First-principles data

Compound; Case; Method; Remark; Result
amorphous SiO2 with 4.1 OH/nm²; "reaction [C6H5O3P]H* + HfCl4 → [C6H5O3P]HfCl3* + HCl at a full inhibitor layer of phenylphosphonic acid (bound by PhPO3H2 + OH* → PC6H6O3* + H2O; 3.4 per nm²), less one molecule per cell,, 1.45 nm² cell"; optB88-vdW//r2SCAN+rVV10; "not checked against measurements; one patch of a glass that a learned potential made; the slab has a lower form"; reaction energy between isolated reactants and isolated products -1.17 eV
amorphous HfO2 with 6.7 OH per nm²; reaction OH* + BuSH → SBu* + H2O (BuSH = butanethiol), 1.19 nm² cell; rev-vdW-DF2//r2SCAN+rVV10; "not checked against measurements; one patch of a glass that a learned potential made"; "ΔE_r for forming the adsorbed products from the non-interacting reactants -0.83 eV; reaction energy between isolated reactants and isolated products -0.01 eV; byproduct desorption energy, E_des 0.82 eV"